alpha-cobalt (P6₃/mmc), Sn_Co defect, substituted fraction x = 1/36 / r2SCAN (remark: doubtful) / total spin magnetic moment of the cell: 60.61 Bohr magnetons
double perovskite Ba₂NiOsO₆, Y_Ba defect, substituted fraction x = 1/8 / HISS / total spin magnetic moment of the cell: 17 Bohr magnetons / highest spin magnetic moment among all atomic sites: 1.797 Bohr magnetons
NiSO4 (Cmcm), neutral S interstitial, 48-atom cell / PBEsol (remark: not the ground state) / total spin magnetic moment of the cell: 16 Bohr magnetons / highest spin magnetic moment among all atomic sites: 1.616 Bohr magnetons
YScO₂ (R3̄m), Oᵢ× defect, supercell of 28 atoms / PBEsol (remark: doubtful) / total spin magnetic moment of the cell: 0.222 Bohr magnetons / highest spin magnetic moment among all atomic sites: 0.026 Bohr magnetons
WO3 (Pm-3m), Re substituting for W, 11.1% Re / HSE06 (remark: doubtful) / total spin magnetic moment of the cell: 0.500 Bohr magnetons / highest spin magnetic moment among all atomic sites: 0.140 Bohr magnetons
Al₇N₂As₅ (Cm), Cd_Al defect (site 4 of 4), substituted fraction x = 1/14 / mBJ (remark: doubtful) / total spin magnetic moment of the cell: 0.192 Bohr magnetons / highest spin magnetic moment among all atomic sites: 0.036 Bohr magnetons
tantalum pentoxide (Ta₂O₅) (Pmmn), Rh_Ta defect, x_Rh = 25% / HSE06 (remark: doubtful) / total spin magnetic moment of the cell: 2 Bohr magnetons / highest spin magnetic moment among all atomic sites: 0.785 Bohr magnetons
In₈Se₇S (P3m1), Va_In× defect (site 2 of 8), supercell of 48 atoms / HSE06+D3(BJ) (remark: doubtful) / total spin magnetic moment of the cell: 0.500 Bohr magnetons / highest spin magnetic moment among all atomic sites: 0.036 Bohr magnetons
yttrium fluoroselenide (YSeF) (P2₁/m), P_Se defect (site 4 of 4), substituted fraction x = 1/16 / r2SCAN+rVV10 / total spin magnetic moment of the cell: 1 Bohr magnetons / highest spin magnetic moment among all atomic sites: 0.560 Bohr magnetons
In₆AlPSb₆ (P1), Pb_In defect (site 3 of 3), substituted fraction x = 1/12 / LDA (remark: doubtful) / total spin magnetic moment of the cell: 0.000 Bohr magnetons / highest spin magnetic moment among all atomic sites: 0.000 Bohr magnetons
MgCd4Se5 (I-4), Sb substituting for Se (next to 4 Cd), 1 in 15 / r2SCAN+rVV10 / total spin magnetic moment of the cell: 1 Bohr magnetons / highest spin magnetic moment among all atomic sites: 0.312 Bohr magnetons
TiNbVSn (F4̄3m), Nb_V× defect, supercell of 32 atoms / r2SCAN (remark: doubtful) / total spin magnetic moment of the cell: 0.100 Bohr magnetons / highest spin magnetic moment among all atomic sites: 2.106 Bohr magnetons